Compound & Symmetry & Case & Functional & Result \\
\hline
Li₂BeSiO₄ & P2₁/c & - & r²SCAN & r2SCAN phonon thermal conductivity in the a direction at 300 K from Boltzmann transport theory 13.56 W m-1 K-1; κ_L along b at 300 K (r2SCAN, phonon BTE) 13.00 W m-1 K-1; lattice thermal conductivity along [001] at 300 K obtained by solving the BTE with r2SCAN force constants 12.52 W m-1 K-1; phonon mean free path at which the normalized cumulative κ_L reaches 0.5 (BTE with r2SCAN, T = 300 K) 59.1 nm; lattice contribution to the thermal conductivity at 300 K (directional average, single isotope per element, r2SCAN + BTE) 13.19 W m-1 K-1; four-phonon scattering rate of heat-carrying phonons normalized to their total rate at 300 K (Boltzmann equation, r2SCAN functional) 10.6 % \\
Bi₂Nb₃Te₅ (bismuth niobium telluride) & I4̄3m & temperature: 600, bands: hse06, carriers: electrons, doping: 19 & AMSET without the carriers' screening of phonons (r²SCAN's bands fitted to HSE06's, with spin-orbit coupling) & μ_n at 600 K from AMSET 12 cm² V⁻¹ s⁻¹; electron mobility μ_e at 600 K along the second-highest-mobility axis (AMSET) 12 cm² V⁻¹ s⁻¹; ratio of POP to total scattering rate for electrons in the pristine crystal at T = 600 K 92 %; Fröhlich scattering rate for electrons in the pristine material at 600 K 34.8 per ps; electron mobility at n = 10¹⁹ cm⁻³ and 600 K (AMSET) 8 cm² V⁻¹ s⁻¹; electron conductivity σ_n at 600 K (10¹⁹ electrons/cm³, AMSET) 12 S/cm \\